Computed values

We ran r2SCAN on a thin film exposing the (010) face of ScAlO₃ (about 8 Å thick (on the ordered crystal's own axes)) and found that its electron affinity is 1.50 eV.
We ran r2SCAN on the (100) orthorhombic Ni₂AuZn surface (Pmmn, No. 59) (8.5 Å film) (remark: doubtful: the cells may differ in a second way, such as a distortion that only some of them made, so their differences needn't come from the stated change) and found that its density of states within about 0.2 eV of the Fermi level is 0.976 states/eV per atom.
When the (101) tetragonal Y₅CuGa₄ surface (P4/mmm, No. 123) (3.4 Å film) is calculated with HSE06, the calculated band gap is 0.00 eV.
When the (100) tetragonal WMo surface (P4/nmm, No. 129) (11.1 Å film) is calculated with optB86b-vdW (remark: doubtful: it includes the strain energy of another functional's geometry), the surface energy is 3.40 J/m2.
When the (110) monoclinic FeAuSb₄ surface (P2/m, No. 10) (12.5 Å film) is calculated with r2SCAN, the mean distance to the nearest neighbour is 2.512 Å, the distance between the film's outermost nuclei is 10.28 Å and the shortest distance between two atoms is 2.404 Å.
We ran r2SCAN on rhombohedral SbAsP₆ (R3, No. 146) (remark: doubtful) and found that its hole mass (harmonic mean over directions) is 0.574 m_e.
We ran r2SCAN on the (010) rhombohedral HNiOCl surface (R3m, No. 160) (6.5 Å film) and found that its calculated band gap is 1.95 eV.
We ran r2SCAN on Zr_Mo in rocksaline MgMoN₂ (1 in 8) and found that its lattice constant a is 2.945 Å, its lattice constant c is 10.50 Å, its mean distance from the doped site to its 6 nearest neighbours is 2.184 Å and its change in volume per atom is 2.290 %.